formula & symmetry & case & experiment & theory & remark & result \\
\hline
In$_{4}$AsSb$_{3}$ & Amm2 & - & - & hybrid DFT (HSE06) & doubtful: the step to a band edge, which was taken from another method's bands, may not hold here & computed band gap 0.00 eV \\
WC-type MoP & - & -1% [11$\bar{2}$0] uniaxial strain & - & DFT (LDA) & - & density of states within about 0.2 eV of the Fermi level 0.371 states/eV per atom; mean Fermi velocity 6.483 10⁵ m/s; energy relative to the unstrained cell 1.337 meV/atom; uniaxial stress, positive in tension -3.077 GPa \\
cubic perovskite AlYO$_{3}$ & Pm$\bar{3}$m & - & - & DFT (PBE) & - & hole mass (harmonic mean over directions) 0.744 m_e \\
Tl$_{2}$TeCl$_{6}$ & Fm$\bar{3}$m & -2% [001] uniaxial strain & - & DFT (LDA) & - & density 5.403 g/cm³; mean distance to the nearest neighbour 2.717 Å; shortest distance from Te to its first shell of neighbours 2.508 Å; longest distance from Te to its first shell of neighbours 2.519 Å; mean transverse strain 0.783 % \\
Bi$_{2}$Na$_{3}$ & C2/c & - & - & PET-OMAD-S (machine-learned potential) & - & volume 30.1 Å³/atom \\
Mg$_{3}$Cs$_{2}$N$_{2}$Se & P6/mmm & - & - & DFT (LDA) & doubtful: it includes the strain energy of another functional's geometry & formation energy -0.43 eV/atom \\
NaNO2 & Imm2 & +1% uniaxial strain along [010] & unstrained NaNO2 (Imm2): refractive index 1.6365 (single crystal, at 1065 nm, greatest principal value) & DFT (PBE) & - & lowest optical phonon at the zone centre (negative if imaginary) 122.4 cm⁻¹; mean electronic relative permittivity 2.201; long-wavelength refractive index (mean over directions) 1.484 \\
SiGe$_{2}$N$_{4}$ & I$\bar{4}$2d & (001) plane strained biaxially by -1.5% & - & DFT (PBEsol) & - & strain normal to the (001) plane 1.704 % \\
BiAuCl$_{4}$ & Cmmm & under 6 GPa & - & r2SCAN+D3(BJ) & - & volume 25.1 Å³/atom \\
Zr$_{2}$Hf$_{3}$N$_{5}$ & C2/m & -2% [100] uniaxial strain & - & DFT (r2SCAN) & - & lattice constant a 10.44 Å; lattice constant b 3.228 Å; lattice constant c 7.894 Å; density 11.25 g/cm³; mean distance to the nearest neighbour 2.238 Å; shortest distance from N to its first shell of neighbours 2.211 Å \\
PtCo$_{3}$Si$_{4}$ & R3 & - & - & SevenNet-l3i5 (machine-learned potential) & - & bulk modulus 228 GPa \\
VTiO$_{4}$ & I$\bar{4}$m2 & under 16 GPa & - & MACE-MPA-0 (machine-learned potential) & - & volume 10.7 Å³/atom \\